DFT results

La2MgO4 (#55), (100) slab / r²SCAN (remark: may be polar) / γ_surf 1.64 J/m²
YFe4Pt2 (#136), (221) slab / r²SCAN / γ_surf 1.87 J/m²
Y2W2O7 (#88), (101) slab / r2SCAN+U (remark: may be polar) / γ_surf 1.26 J/m²
KNdCl4 (#123), (110) slab / r2SCAN+rVV10 / γ_surf 0.35 J/m²
MgPt2Si (#194), (10-11) slab / r²SCAN / γ_surf 1.39 J/m²
Y2AlN3 (#62), (013) slab / r²SCAN / γ_surf 1.26 J/m²
SrLaCuTiO6 (P2/c), (001) surface / r²SCAN / γ_surf 1.22 J/m²
Sb3AsS4Br3Cl (P1), (101) surface / r2SCAN+rVV10 / γ_surf 0.19 J/m²
CuAsF6 (#12), (100) slab / r²SCAN / γ_surf 0.15 J/m²
Ba2PdH4 (P1), (10-1) surface / r2SCAN+rVV10 (remark: perhaps lowered by a distortion) / γ_surf 0.63 J/m²
Mg3Zn8InTe12 (#1), (001) slab / r²SCAN / γ_surf 0.27 J/m²
Sc3TaN4 (#65), (010) slab / r2SCAN+rVV10 / γ_surf 1.81 J/m²
KNd2CuS4 (#63), (131) slab / r²SCAN / γ_surf 0.58 J/m²
NiCu2Zn2 (#139), (105) slab, spin-unpolarized / r²SCAN / γ_surf 1.44 J/m²
Y3Co8Ge (#194), (10-12) slab / r²SCAN / γ_surf 1.65 J/m²
Pt2RhO6 (#136), (100) slab / r²SCAN / γ_surf 1.82 J/m²